Simulation summary

Q: What does transition-state theory on optB88-vdW//r2SCAN+rVV10 give for the reaction SnCl4 → SnCl3* + Cl* on amorphous SiO₂ dried to 1.4 free OH per nm², with strained Si atoms exposed (1.45 nm² surface unit cell, gas-phase pressure of 10 Pa) (remark: r2SCAN+rVV10 missed its lab check on sticking probabilities; an unconfirmed saddle; one patch of a glass that a learned potential made; the product can fall back, so it assumes a further step that takes 1 s; the slab has a lower form; with estimated vibrations)?
A: The log10(net TOF / s⁻¹) at 150 °C, without competing reactions is 1.0, the log10(net TOF / s⁻¹) at 250 °C, without competing reactions is -1.7, the log10(net TOF / s⁻¹) at 350 °C, without competing reactions is -3.5 and the log10(net TOF / s⁻¹) at 450 °C, without competing reactions is -4.8.